crystal; symmetry; method; result
Ca2Pd3AuGa4; P-4m2, tetragonal; DFT-r2SCAN; "absolute value of the nuclear quadrupole coupling constant of gold 151 MHz; highest pure quadrupole resonance frequency of gold 75.4 MHz"
silver(II) hexafluoroantimonate; P-1, triclinic; r²SCAN+rVV10; "rms displacement u_rms of F along [100] at T = 298 K 0.160 Å; rms displacement u_rms of F along [010] at T = 298 K 0.153 Å; root mean square atomic displacement (F, ∥ c, 298 K) 0.149 Å"